α-cristobalite SiO₂(101) with 4.9 Q³ silanols/nm², C atom (in C3H7Cl2HfO; bonded to H, O and 2 C) of the adsorbed product of the step O-HfCl3* + iPrOH → O-HfCl2(OiPr)* + HCl (earlier: HfCl4 binds at O-H and loses Cl as HCl), at a coverage of 0.61/nm² / HSE06 ΔSCF on r2SCAN+rVV10 geometries (remark: not checked against measurements; the product may have lower forms) / core-level C 1s binding-energy shift (relative to C bonded to H, O and 2 C in gaseous iPrOH) -0.30 eV